## orthorhombic La<sub>3</sub>B<sub>2</sub>N<sub>4</sub> (No. 71), F-for-N substitution, 1 out of 16
DFT (PBEsol) results
energy of substitution: -1.94 eV